Computed values

With HISS, we obtain for the (11-20) NiMnF6 surface (space group R-3) (12.4-Å-thick slab) an electron affinity of 9.03 eV. Calculations on the (11-20) BiBa2I surface (space group R-3m) (12.6-Å-thick slab) with r2SCAN yield an electron affinity of 2.38 eV. With PBEsol, we obtain for neutral V_{Si} (site 2 of 3) in a sheet of SiAs (36-atom host supercell) an electron affinity of 4.75 eV. Calculations on the (100) NiRb2Sb2 surface (space group Cmcm) (11.0-Å-thick slab) with HISS+SOC yield an electron affinity of 3.21 eV.